Computed values

At the PET-OMAD-S (machine-learned potential) level, CaGe$_{2}$ (calcium digermanide) in #164 shows a formation energy from the elements of -0.51 eV atom⁻¹.
At the DFT (LDA) level, Hf3Zr3N4O6 in Cm (remark: doubtful: it includes the strain energy of another functional's geometry) shows a formation energy from the elements of -3.23 eV atom⁻¹.
According to DFT (r2SCAN), alpha-calcium fluoride has a formation energy from the elements of -4.25 eV atom⁻¹. In experiments on it, the formation enthalpy is -1215 kJ/mol (fluorite, 298 K).
According to DFT (r2SCAN), SrHfO$_{3}$ (strontium hafnate) in #62 has a formation energy from the elements of -3.65 eV atom⁻¹. In the lab, SrHfO3 (Pnma) shows a formation enthalpy of -426.26 kcal/mol (298 K).
At the MACE-MPA-0 (machine-learned potential) level, NbSnS2Se2 in Pm (remark: doubtful: it includes the strain energy of another functional's geometry) shows a formation energy from the elements of -0.57 eV atom⁻¹.
At the DFT (PBEsol) level, Ti$_{2}$NbN$_{3}$ in #139 (remark: doubtful: it includes the strain energy of another functional's geometry) shows a formation energy from the elements of -1.90 eV atom⁻¹.
At the PET-OMAD-S (machine-learned potential) level, GaSc3B2N6 in Cm shows a formation energy from the elements of -1.05 eV atom⁻¹.
According to DFT (r2SCAN), Ga$_{2}$Te$_{5}$ (digallium pentatelluride) in #87 has a formation energy from the elements of -0.31 eV atom⁻¹.
According to DFT (LDA), Zr$_{2}$Br$_{3}$Cl$_{5}$ in #1 (remark: doubtful: it includes the strain energy of another functional's geometry) has a formation energy from the elements of -1.89 eV atom⁻¹.
According to DFT (LDA), Cs$_{2}$CdCl$_{3}$F in #107 (remark: doubtful: it includes the strain energy of another functional's geometry) has a formation energy from the elements of -1.95 eV atom⁻¹.
According to PBE+D3(BJ), InAl$_{4}$P$_{3}$As$_{2}$ in #160 (remark: doubtful: it includes the strain energy of another functional's geometry) has a formation energy from the elements of -0.43 eV atom⁻¹.
At the DFT (PBE) level, AuAg$_{2}$ in #164 shows a formation energy from the elements of -0.03 eV atom⁻¹.
According to DFT (PBEsol), Y$_{2}$Sc$_{2}$AlInN$_{6}$ in #8 has a formation energy from the elements of -1.40 eV atom⁻¹.
According to PET-MAD-S 1.6 (machine-learned potential), InGa2P2As in Imm2 has a formation energy from the elements of -0.43 eV atom⁻¹.
According to DFT (PBEsol), Ba$_{4}$Sn$_{2}$TiRuO$_{12}$ in #139 has a formation energy from the elements of -2.41 eV atom⁻¹.
At the LAK level, PbSbS$_{2}$Br in #12 (remark: doubtful: it includes the strain energy of another functional's geometry) shows a formation energy from the elements of -0.70 eV atom⁻¹.
At the DFT (PBEsol) level, LaYO$_{3}$ (lanthanum yttrium oxide) in #156 shows a formation energy from the elements of -3.52 eV atom⁻¹.
According to MACE-MPA-0 (machine-learned potential), SnGe$_{3}$O$_{8}$ in #5 has a formation energy from the elements of -1.72 eV atom⁻¹.
According to r²SCAN+rVV10, a 2D slab of MgSn$_{2}$GeO$_{4}$ in #6 (1 layer) has a formation energy from the elements of -1.52 eV atom⁻¹.
According to DFT (LDA), TaNbO$_{5}$ in #11 (remark: doubtful: it includes the strain energy of another functional's geometry) has a formation energy from the elements of -3.12 eV atom⁻¹.
At the DFT (PBEsol) level, TiTaSi2 in Immm (remark: doubtful: it includes the strain energy of another functional's geometry) shows a formation energy from the elements of -0.48 eV atom⁻¹.
At the DFT (r2SCAN) level, FePb$_{2}$TaO$_{6}$ in #225 (remark: doubtful: it includes the strain energy of another functional's geometry) shows a formation energy from the elements of -2.06 eV atom⁻¹.
At the DFT (LDA) level, In$_{2}$GaAlS$_{6}$ in #146 (remark: doubtful: it includes the strain energy of another functional's geometry) shows a formation energy from the elements of -0.85 eV atom⁻¹.
At the DFT (PBEsol) level, HfWFe4 in P63mc (remark: doubtful) shows a formation energy from the elements of -0.17 eV atom⁻¹.
At the SCAN level, AlIn$_{5}$PAs$_{5}$ in #6 (remark: doubtful: it includes the strain energy of another functional's geometry) shows a formation energy from the elements of -0.37 eV atom⁻¹.
At the DFT (LDA) level, Ba$_{2}$SrTi$_{3}$O$_{9}$ in #164 shows a formation energy from the elements of -3.53 eV atom⁻¹.
According to DFT (PBE), β-gallium oxide in #12 (remark: doubtful: it includes the strain energy of another functional's geometry) has a formation energy from the elements of -1.76 eV atom⁻¹. When it is measured, the formation enthalpy is -1089 kJ/mol, or -2.257 eV/atom (298.15 K).
At the vdW-DF-C09 level, Pb5S4Se in I4/mmm (remark: doubtful: it includes the strain energy of another functional's geometry) shows a formation energy from the elements of -0.69 eV atom⁻¹.
At the DFT (LDA) level, Ge$_{5}$C$_{7}$ in #8 (remark: doubtful: it includes the strain energy of another functional's geometry) shows a formation energy from the elements of 0.82 eV atom⁻¹.
According to DFT (r2SCAN), WMoS$_{2}$O$_{2}$ in #65 has a formation energy from the elements of -1.16 eV atom⁻¹.
According to DFT (PBE), a 2D slab of Pt$_{2}$S$_{2}$SeTe in #156 (1 layer) (remark: doubtful: it includes the strain energy of another functional's geometry) has a formation energy from the elements of -0.31 eV atom⁻¹.
At the SevenNet-0 (machine-learned potential) level, GaNbO$_{4}$ (gallium niobate) in #119 shows a formation energy from the elements of -2.20 eV atom⁻¹.